amorphous HfO2 with 6.7×10¹⁴ OH/cm², reaction O-H* + HfCl4 → O-HfCl3* + HCl at a full inhibitor layer of bis(dimethylamino)dimethylsilane (bound by SiMe2(NMe2)2 + H* → SiC4H12N* + C2H7N; 1.7 per nm²), 1.19 nm² periodic slab, gas held at 10 Pa by transition-state theory on rev-vdW-DF2//r2SCAN+rVV10 (remark: not checked against measurements; one patch of a glass that a learned potential made; with estimated vibrations) => Arrhenius activation energy E_a with the adsorbed state as initial state, T = 250 °C 1.43 eV, log10 k_fwd (k_fwd in s⁻¹, adsorbed reactant) at 250 °C -0.7, log10 of the reaction probability at 250 °C -1.9
amorphous InGaZnO4 (a-InGaZnO4), Ga atom (bonded to 4 O; to 5 O without the defect; 2.21 Å from the defect) at an O vacancy (charge 0; the missing O was bonded to 2 Ga and 1 Zn; nearest metals In at 2.1 Å, Zn at 2.1 Å, Ga at 2.2 Å, Ga at 2.9 Å and In at 3.2 Å) by r2SCAN (remark: such values missed their lab check; a learned potential made the glass; the sign means little, as η is near 1) => ⁷¹Ga quadrupole coupling constant (C_Q) -9.2 MHz, quadrupole asymmetry parameter η 0.92